formula  space group  system  functional  remark  result
HfZrTaS6  R3  -  r2SCAN  doubtful: it includes the strain energy of another functional's geometry  energy of formation -1.57 eV/atom
Na2IrF6  P-31m  pressurized to 5 GPa  r2SCAN  -  lattice constant a 5.297 Å; lattice constant c 4.508 Å; density 5.339 g/cm³; mean distance to the nearest neighbour 1.993 Å; shortest distance from F to its first shell of neighbours 1.936 Å; longest distance from F to its first shell of neighbours 1.936 Å